Computed values

AlMo4Nb2Ti in R-3m, #166, neutral Al_{Mo} defect (14-fold site), 32-atom simulation cell | r²SCAN | density of states within about 0.4 eV of the Fermi level: 0.933 states/eV per atom
Zr4CO in Pnc2, #30 | LDA | density of states within about 0.4 eV of the Fermi level: 0.772 states/eV per atom
PtMn3Nb2 in R-3m, #166, Au_{Pt} defect, sublattice concentration 1/4 | mBEEF | density of states within about 0.4 eV of the Fermi level: 0.920 states/eV per atom
Ga9Pt2Ca3 in C2/m, #12 | HSE | density of states within about 0.4 eV of the Fermi level: 0.258 states/eV per atom
In7As3Sb4 in C2/m, #12, Sn_{In} defect (next to 1 As and 5 Sb), sublattice concentration 1/21 | HSE | density of states within about 0.4 eV of the Fermi level: 0.413 states/eV per atom
A15 IrV3, Li_{Ir} defect, sublattice concentration 1/8 | r2SCAN+SOC | density of states within about 0.4 eV of the Fermi level: 0.785 states/eV per atom
Ge2SbS3 in P-1, #2 | rVV10 | density of states within about 0.4 eV of the Fermi level: 0.210 states/eV per atom
TiTe in P4/nmm, #129, neutral Vac_{Te} defect, 32-atom simulation cell | HSE06+D3(BJ) | density of states within about 0.4 eV of the Fermi level: 0.529 states/eV per atom
Zn2Pt2La in P2/m, #10, Ag_{Zn} defect, sublattice concentration 1/12 | r2SCAN+SOC | density of states within about 0.4 eV of the Fermi level: 0.451 states/eV per atom
AlTa2Zr3C2 in P3m1, #156 | TM | density of states within about 0.4 eV of the Fermi level: 0.635 states/eV per atom
Ni4Mg3P4 in C2/m, #12, neutral Vac_{Mg} defect (6-fold site), 33-atom simulation cell | LDA | density of states within about 0.4 eV of the Fermi level: 0.442 states/eV per atom
GaAlMg5Ca in C2/c, #15 | BEEF-vdW | density of states within about 0.4 eV of the Fermi level: 0.383 states/eV per atom